First-principles data

DD-RSH-CAM run on Ga3AlP4 in P-43m, Ge_Ga, alloy with an ordered atomic arrangement (remark: this charge state isn't settled) finished: distance from the Ge atom to its nearest neighbour, P (charge +1) = 2.34 Å, displacement of the Ge atom from the lattice site (charge +1) = 0.01 Å, distance from the Ge atom to its nearest neighbour, P (charge 0) = 2.37 Å, displacement of the Ge atom from the lattice site (charge 0) = 0.02 Å